[AM05] ordered Cs₀.₆Li₀.₄I (space group Imm2) (remark: doubtful: it relaxed to a cell whose proportions differ from the given one's by over 8%): mean electron effective mass = 0.29 m_e
[PBEsol] InO₃Sb (space group R3m): mean electron effective mass = 0.44 m_e
[PBEsol] Ba₃Ge₂SrTe₈ (space group Pm) (remark: doubtful: the gap is so narrow that the bands may be inverted): mean electron effective mass = 0.41 m_e
[PBEsol] BiNbO4 (space group Cm): mean electron effective mass = 0.76 m_e
[PBEsol] Sr2TiPbO6 (space group Fm-3m): mean electron effective mass = 0.38 m_e
[LDA] ordered Hg₀.₅Zn₀.₅S (space group Cm): mean electron effective mass = 0.08 m_e
[PBEsol] Al₄As₂GaP₃ (space group R3m): mean electron effective mass = 0.33 m_e
[r2SCAN+D3(BJ)] KNaZr2O6 (space group Cm): mean electron effective mass = 1.22 m_e
[WC] CdPb₂Se₄Sn (space group R3m) (remark: doubtful: the gap is so narrow that the bands may be inverted): mean electron effective mass = 0.12 m_e
[GLLB-SC] BaP₂Zn₂ (space group P3̄m1): mean electron effective mass = 0.16 m_e
[r2SCAN] Ba2Cu2HfSe5 (space group C2/m) (remark: doubtful: the gap is so narrow that the bands may be inverted): mean electron effective mass = 0.40 m_e
[TASK] Cu₄MgMnS₈Si₂ (space group Pm): mean electron effective mass = 1.41 m_e